Calculations on the etch step (*Si)2(*SiCl)SiCl + Cl(g) → Si-Cl-Si, with the radical bridging the two atoms whose bond has parted (Cl• breaking the Si-Si dimer bond; doped with As; As in place of a subsurface Si, two bonds from the site) on Si(100)-2×1 with the dangling bond of every dimer atom saturated by one Cl (1.18 nm² cell) with r2SCAN+rVV10 (remark: for very heavy doping, and the dopant's effect is uncertain by about 0.1 eV) yield a length of the newly formed Si–Cl bond in the product of 2.24 angstrom.